the lead jump along the O–Ge–O linkage, where germanium substitutes for Si⁴⁺, around site 5 (Si–O–Si bond angles 131° and 146°) in Si(001)–SiO$_{2}$ interface model A strained by +4.2% was studied in PET-MAD (a learned potential), where its formation energy referenced to the atom in crystalline Si equals 0.704 eV and its energy change ΔE of the diffusion jump equals -0.269 eV.
Within HSE06 (VASP, on a learned potential's structure), O migration along the O-Si⁴⁺-O path in a-SiO$_{2}$ under -2.1% strain (model B, site 110, Si-O-Si angles 144° and 135°) is found to have a formation energy referenced to the atom in crystalline Si of 4.85 eV and a diffusion barrier of 1.19 eV.
the Si⁰–Si²⁺–O pathway for silicon migration (entry 28, Si–Si distance of 2.46 Å and Si–O–Si angle of 136°) in model A of the interface between (111) silicon and SiO$_{2}$ at -2.0% strain was studied in PET-MAD (a learned potential), where its formation energy referenced to the atom in crystalline Si equals 2.53 eV and its energy change ΔE of the diffusion jump equals 0.741 eV.
P hopping along O-Si⁴⁺-O at a Si(110)/SiO2 interface, model C (around 4: Si-O-Si 129° and 130°) at -6.0% strain was studied in PET-MAD (a learned potential, repeats: 2x2x1), where its formation energy referenced to the atom in crystalline Si equals 5.05 eV and its energy change ΔE of the diffusion jump equals -0.612 eV.
Within PET-MAD (a learned potential), Tl hopping along Si¹⁺-Si¹⁺-CH2(for O) at a Si(110)/SiO2 interface, model A (entry 29: Si-Si 2.38 Å, Si-O-Si 143°) at -1.2% strain is found to have a formation energy referenced to the atom in crystalline Si of 2.55 eV and an energy change ΔE of the diffusion jump of -0.126 eV.
Within PET-MAD (a learned potential), Si hopping along C(for Si²⁺)-O-Si⁴⁺ at a Si(001)/SiO2 interface, model A (across 6: Si-O-Si 136°) is found to have a formation energy referenced to the atom in crystalline Si of -0.138 eV and an energy change ΔE of the diffusion jump of 1.87 eV.
Within PET-MAD (a learned potential), the Ar migration path Si(0)-Si(+2)-O at the SiO$_{2}$-on-Si(001) interface (model A, entry 15, Si-Si spacing 2.34 Å, Si-O-Si angle 138 deg) is found to have a formation energy referenced to the atom in crystalline Si of -1.29 eV and a diffusion barrier of 0.285 eV.
Within PET-MAD (a learned potential), As hopping along Si³⁺-O-Si⁴⁺ at a thick rough Si(001)/SiO2 interface, model E (across 7: Si-O-Si 129°) at +4.0% strain is found to have a formation energy referenced to the atom in crystalline Si of 2.94 eV and a diffusion barrier of 1.16 eV.